First-principles data

crystal; symmetry; system; functional; remark; result
CoPtO₂; R3̄m; -; MS-B86bl; -; density of states within about 0.2 eV of the Fermi level 0.138 states/eV per atom
PtSi₂; Pnnm; same cell size and shape as PtGe₂; rev-vdW-DF2; -; "density of states within about 0.2 eV of the Fermi level 0.406 states/eV per atom; shear modulus (Hill average) 51.86 GPa; Young's modulus (Hill average) 124.4 GPa; Poisson's ratio (Hill average) 0.200; longitudinal speed of sound in a polycrystal 4.287 km/s; transverse speed of sound in a polycrystal 2.626 km/s"
Ce₂N₂Cl₅; Cmmm; -; DFT-r2SCAN; -; density of states within about 0.2 eV of the Fermi level 1.179 states/eV per atom
Ca2Ni6SnC; R-3m; +2.4% biaxial strain in the (0001) plane, other dimensions held; DFT-PBEsol; doubtful: the average over energy may be far from the value at the Fermi level itself, and can even change the other way; density of states within about 0.2 eV of the Fermi level 0.564 states/eV per atom
Al₅Cu₂NiCo₂; Cm; same cell size and shape as Ru₂NiCu₂Al₅; r2SCAN+rVV10; -; density of states within about 0.2 eV of the Fermi level 0.480 states/eV per atom
Ni₄CaSb₂; R3̄m; -; DFT-r2SCAN; -; density of states within about 0.2 eV of the Fermi level 0.561 states/eV per atom
SnMoS2Se2; Pm; at 8 GPa; BEEF-vdW; -; density of states within about 0.2 eV of the Fermi level 0.487 states/eV per atom
HgCl₂; Fm3̄m; -; DFT (LDA); -; "density of states within about 0.2 eV of the Fermi level 0.224 states/eV per atom; mean Fermi velocity 1.976 10⁵ m/s"
SrNa₄CO; P6̄m2; -; DFT-r2SCAN; -; density of states within about 0.2 eV of the Fermi level 0.261 states/eV per atom
CoCa₈; Fm3̄m; -1.5% uniaxial deformation along [110]; DFT-PBEsol; doubtful; density of states within about 0.2 eV of the Fermi level 0.781 states/eV per atom
NbTaZrSb; I4/mmm; -; DFT-HSE06; -; density of states within about 0.2 eV of the Fermi level 0.517 states/eV per atom
CuPo; F4̄3m; -; optB88-vdW; -; "density of states within about 0.2 eV of the Fermi level 0.837 states/eV per atom; mean Fermi velocity 5.645 10⁵ m/s; shear modulus (Hill average) 3.82 GPa; Young's modulus (Hill average) 11.14 GPa; elastic constant C11 47.62 GPa; elastic constant C12 44.52 GPa"